Within r2SCAN with semicore states, an O atom (bonded to 3 Ga at 1.82 to 2.08 Å) in non-crystalline In–Ga–Zn oxide with [In]:[Ga]:[Zn] = 1:2:1 (defect-free, quenched sample 6) (remark: such values missed their lab check; a learned potential made the glass) is found to have a quadrupole coupling C_Q of ¹⁷O of 5.17 MHz.
Within HSE06 on r2SCAN geometries, an O atom (bonded to 2 Ga and 1 Zn; 1.59 Å from the defect) at interstitial H (charge -1; as a hydroxyl; nearest metals Ga at 2.4 Å, Zn at 2.5 Å, Zn at 2.5 Å, Ga at 2.8 Å and Ga at 3.0 Å) in amorphous Ga-Zn mixed oxide with a molar Ga-to-Zn ratio of 1:1 (remark: such values missed their lab check; a learned potential made the glass; metals trap two of the electrons) is found to have a quadrupole coupling C_Q of ¹⁷O of 3.64 MHz.
An O atom (bonded to 2 Ga and 1 Zn; 3.13 Å from the defect) at an O vacancy holding one H (charge -1; as H on metal; the missing O was bonded to 2 Ga and 2 Zn; nearest metals Zn at 1.8 Å, Zn at 2.2 Å, Ga at 2.7 Å, Ga at 3.1 Å and Ga at 3.4 Å) in non-crystalline In–Ga–Zn oxide with [In]:[Ga]:[Zn] = 1:3:6 was studied in DFT (r2SCAN) (remark: such values missed their lab check; a learned potential made the glass; it may ionize in a larger cell; metals trap two of the electrons, and in HSE06 such forms are almost never as stable as charge +1), where its quadrupole coupling C_Q of ¹⁷O equals 5.00 MHz and its field-gradient asymmetry η equals 0.51.
Within HSE06 on r2SCAN geometries, an O atom (bonded to 3 In; 2.66 Å from the defect) at an O vacancy holding two H (charge 0; as two H on metals; the missing O was bonded to 4 In; nearest metals In at 2.0 Å, In at 2.2 Å, In at 2.3 Å, In at 2.4 Å and In at 3.3 Å) in amorphous In$_2$O$_3$ (a-In$_2$O$_3$) (remark: such values missed their lab check; a learned potential made the glass) is found to have a quadrupole coupling C_Q of ¹⁷O of 5.38 MHz.
An O atom (bonded to 3 In at 2.01 to 2.03 Å) in amorphous In-Ga mixed oxide with a molar In-to-Ga ratio of 2:1 (defect-free, quenched sample 6) was studied in LAK on r2SCAN geometries (remark: such values missed their lab check; a learned potential made the glass), where its quadrupole coupling C_Q of ¹⁷O equals 4.84 MHz.
Within r2SCAN with semicore states, an O atom (bonded to 3 In at 2.04 to 2.12 Å) in non-crystalline In–Ga–Zn oxide with [In]:[Ga]:[Zn] = 10:1:1 (defect-free, quenched sample 5) (remark: such values missed their lab check; a learned potential made the glass; the sign means little, as η is near 1) is found to have a quadrupole coupling C_Q of ¹⁷O of 3.35 MHz.
Within HSE06 on r2SCAN geometries, an O atom (bonded to 2 Ga and 1 Zn; 3.66 Å from the defect) at an O vacancy (charge 0; the missing O was bonded to 2 Ga and 1 Zn; nearest metals Zn at 1.3 Å, Ga at 1.6 Å, Ga at 2.8 Å, Ga at 3.2 Å and Ga at 3.5 Å) in amorphous Ga-Zn mixed oxide with a molar Ga-to-Zn ratio of 2:1 (remark: such values missed their lab check; a learned potential made the glass; includes a lasting rearrangement of the glass) is found to have a quadrupole coupling C_Q of ¹⁷O of 5.61 MHz.
An O atom (bonded to 4 In; 3.50 Å from the defect) at interstitial H (charge -1; as H on metal; nearest metals Zn at 1.7 Å, In at 1.9 Å, Zn at 2.8 Å, Zn at 3.0 Å and Zn at 3.4 Å) in amorphous In-Zn oxide (In:Zn = 2:1) was studied in DFT (r2SCAN) (remark: such values missed their lab check; a learned potential made the glass; usually not the lowest form at this charge; includes a lasting rearrangement of the glass), where its quadrupole coupling C_Q of ¹⁷O equals -2.60 MHz and its field-gradient asymmetry η equals 0.34.
An O atom (bonded to 1 In and 3 Zn; 2.89 Å from the defect) at an O vacancy (charge +2; the missing O was bonded to 2 In and 2 Zn; nearest metals Zn at 2.0 Å, In at 2.4 Å, Zn at 2.6 Å, In at 2.9 Å and Zn at 3.3 Å) in amorphous In-Zn oxide (In:Zn = 1:5) was studied in HSE06 on r2SCAN geometries (remark: such values missed their lab check; a learned potential made the glass), where its quadrupole coupling C_Q of ¹⁷O equals -3.37 MHz.
Within LAK on r2SCAN geometries, an O atom (bonded to 1 In and 2 Ga; to 1 In, 2 Ga and 1 Zn without the defect; 3.29 Å from the defect) at an O vacancy with one H 2.3 Å away (charge +1; as H on metal; the missing O was bonded to 1 In, 1 Ga and 1 Zn; the metals nearest to the vacant site are In at 2.1 Å, Zn at 2.4 Å, Ga at 3.3 Å, In at 3.5 Å and Zn at 3.7 Å) in low-density amorphous InGaZnO$_4$ (5.24 g/cm³) (remark: such values missed their lab check; a learned potential made the glass; includes a lasting rearrangement of the glass) is found to have a quadrupole coupling C_Q of ¹⁷O of 3.78 MHz.
An O atom (bonded to 3 Ga; 3.42 Å from the defect) at an O vacancy (charge +2; the missing O was bonded to 2 Ga and 1 Zn; nearest metals Ga at 2.0 Å, Ga at 2.1 Å, Zn at 2.5 Å, Ga at 3.6 Å and Zn at 3.7 Å) in amorphous Ga-Zn mixed oxide with a molar Ga-to-Zn ratio of 5:1 was studied in HSE06 on r2SCAN geometries (remark: such values missed their lab check; a learned potential made the glass), where its quadrupole coupling C_Q of ¹⁷O equals 4.80 MHz.
An O atom (bonded to 2 Ga and 1 Zn; 3.20 Å from the defect) at an O vacancy holding one H (charge +1; as H on metal; the missing O was bonded to 1 In, 2 Ga and 1 Zn; nearest metals Ga at 1.8 Å, Zn at 2.1 Å, Ga at 2.3 Å, In at 2.4 Å and Ga at 3.5 Å) in non-crystalline In–Ga–Zn oxide with [In]:[Ga]:[Zn] = 1:4:1 was studied in LAK on r2SCAN geometries (remark: such values missed their lab check; a learned potential made the glass), where its quadrupole coupling C_Q of ¹⁷O equals 3.91 MHz.
An O atom (bonded to 4 In at 2.12 to 2.26 Å) in amorphous In-Zn mixed oxide with a molar In-to-Zn ratio of 5:1 (defect-free, quenched sample 4) was studied in LAK on r2SCAN geometries (remark: such values missed their lab check; a learned potential made the glass), where its quadrupole coupling C_Q of ¹⁷O equals 1.90 MHz.
An O atom (bonded to 1 Ga and 3 Zn; 3.99 Å from the defect) at an O vacancy (charge 0; the missing O was bonded to 3 Ga; nearest metals Ga at 1.4 Å, Ga at 1.7 Å, Ga at 2.4 Å, Zn at 3.4 Å and Zn at 3.7 Å) in amorphous Ga-Zn mixed oxide with a molar Ga-to-Zn ratio of 1:2 was studied in HSE06 on r2SCAN geometries (remark: such values missed their lab check; a learned potential made the glass; includes a lasting rearrangement of the glass), where its quadrupole coupling C_Q of ¹⁷O equals -3.19 MHz.
An O atom (bonded to 2 In and 1 Ga at 1.86 to 2.08 Å) in non-crystalline In–Ga–Zn oxide with [In]:[Ga]:[Zn] = 4:1:1 (defect-free, quenched sample 6) was studied in LAK on r2SCAN geometries (remark: such values missed their lab check; a learned potential made the glass), where its quadrupole coupling C_Q of ¹⁷O equals 5.16 MHz.
Within DFT (r2SCAN), an O atom (bonded to 1 Ga and 3 Zn; 3.42 Å from the defect) at an O vacancy (charge +2; the missing O was bonded to 4 Zn; nearest metals Zn at 2.2 Å, Zn at 2.5 Å, Zn at 2.6 Å, Ga at 3.3 Å and Ga at 3.6 Å) in non-crystalline In–Ga–Zn oxide with [In]:[Ga]:[Zn] = 1:1:2 (remark: such values missed their lab check; a learned potential made the glass) is found to have a quadrupole coupling C_Q of ¹⁷O of 2.58 MHz and a field-gradient asymmetry η of 0.86.
An O atom (bonded to 1 In and 2 Ga at 1.82 to 2.32 Å) in non-crystalline In–Ga–Zn oxide with [In]:[Ga]:[Zn] = 2:3:1 (defect-free, quenched sample 5) was studied in r2SCAN with semicore states (remark: such values missed their lab check; a learned potential made the glass), where its quadrupole coupling C_Q of ¹⁷O equals 5.65 MHz.
Within LAK on r2SCAN geometries, an O atom (bonded to 2 In, 1 Ga and 1 Zn; 3.32 Å from the defect) at an O vacancy (charge +2; the missing O was bonded to 1 In, 2 Ga and 1 Zn; nearest metals In at 2.3 Å, Ga at 2.3 Å, Ga at 2.4 Å, Zn at 2.9 Å and Ga at 3.0 Å) in non-crystalline In–Ga–Zn oxide with [In]:[Ga]:[Zn] = 3:2:1 (remark: such values missed their lab check; a learned potential made the glass) is found to have a quadrupole coupling C_Q of ¹⁷O of -2.52 MHz.
Within HSE06 on r2SCAN geometries, an O atom (bonded to 2 In and 1 Ga; 3.68 Å from the defect) at an O vacancy (charge 0; the missing O was bonded to 1 In and 2 Ga; nearest metals In at 1.5 Å, Ga at 1.8 Å, Ga at 2.5 Å, Ga at 3.0 Å and Ga at 3.6 Å) in amorphous In-Ga mixed oxide with a molar In-to-Ga ratio of 1:1 (remark: such values missed their lab check; a learned potential made the glass) is found to have a quadrupole coupling C_Q of ¹⁷O of 4.29 MHz.
An O atom (bonded to 2 In, 1 Ga and 1 Zn; 3.32 Å from the defect) at an O vacancy (charge 0; the missing O was bonded to 3 In and 1 Zn; nearest metals In at 1.7 Å, Zn at 1.8 Å, In at 2.1 Å, In at 2.6 Å and Zn at 3.5 Å) in amorphous In-Ga-Zn oxide (In:Ga:Zn = 2:1:2) was studied in DFT (r2SCAN) (remark: such values missed their lab check; a learned potential made the glass), where its quadrupole coupling C_Q of ¹⁷O equals -3.51 MHz and its field-gradient asymmetry η equals 0.34.
Within DFT (r2SCAN), an O atom (bonded to 5 Zn; to 4 Zn without the defect; 2.93 Å from the defect) at an O vacancy holding one H (charge +1; as H on metal; the missing O was bonded to 5 Zn; nearest metals Zn at 1.9 Å, Zn at 2.0 Å, Zn at 2.1 Å, Zn at 2.4 Å and Zn at 2.5 Å) in amorphous In-Zn mixed oxide with a molar In-to-Zn ratio of 1:2 (remark: such values missed their lab check; a learned potential made the glass) is found to have a quadrupole coupling C_Q of ¹⁷O of 2.70 MHz and a field-gradient asymmetry η of 0.73.
Within r2SCAN with semicore states, an O atom (bonded to 2 In and 2 Zn at 1.97 to 2.19 Å) in non-crystalline In–Ga–Zn oxide with [In]:[Ga]:[Zn] = 2:1:3 (defect-free, quenched sample 7) (remark: such values missed their lab check; a learned potential made the glass) is found to have a quadrupole coupling C_Q of ¹⁷O of -2.63 MHz.
An O atom (bonded to 3 Ga; 3.69 Å from the defect) at interstitial H (charge +1; as a hydroxyl; nearest metals Ga at 2.4 Å, Ga at 2.7 Å, Ga at 3.1 Å, Ga at 3.3 Å and Ga at 3.3 Å) in amorphous Ga$_2$O$_3$ (a-Ga$_2$O$_3$) was studied in DFT (r2SCAN) (remark: such values missed their lab check; a learned potential made the glass), where its quadrupole coupling C_Q of ¹⁷O equals 4.83 MHz and its field-gradient asymmetry η equals 0.44.
An O atom (bonded to 2 In and 2 Zn; 3.63 Å from the defect) at an O vacancy with one H 3.3 Å away (charge -1; as H on metal; the missing O was bonded to 2 In and 2 Zn; the metals nearest to the vacant site are In at 1.6 Å, Zn at 1.8 Å, Zn at 2.0 Å, Zn at 2.3 Å and Zn at 3.6 Å) in amorphous In-Ga-Zn oxide (In:Ga:Zn = 5:1:6) was studied in HSE06 on r2SCAN geometries (remark: such values missed their lab check; a learned potential made the glass; it may ionize in a larger cell; metals trap two of the electrons, and in HSE06 such forms are almost never as stable as charge +1), where its quadrupole coupling C_Q of ¹⁷O equals 2.20 MHz.